Simulation summary

LaYAl₂O₆ (R32), 1/1 superlattice by DFT-PBE => energy of formation -3.24 eV per atom
Ga2AlInO6 (Cm), 1 + 1 superlattice by DFT-PBEsol => energy of formation -2.14 eV per atom
PtAg₄ (R3̄m) by LAK (remark: doubtful: it includes the strain energy of another functional's geometry) => energy of formation 0.07 eV per atom
TiMoSiGe (P3m1), 1 + 1 superlattice by WC => energy of formation -0.36 eV per atom
HfSTe, two-dimensional (2D) nanosheet by MACE-MPA-0 (machine-learned potential) (remark: doubtful: it includes the strain energy of another functional's geometry) => energy of formation -1.21 eV per atom
SnPbP2 (P2/m), 1 + 1 superlattice by DFT-PBE => energy of formation 0.03 eV per atom
Cs₂SnBr₃Cl₃ (R3m), 1/1 superlattice by DFT-PBEsol => energy of formation -1.50 eV per atom
La₂MnCoSiGe (Pmm2), 1/1 superlattice by DFT-PBEsol => energy of formation -0.59 eV per atom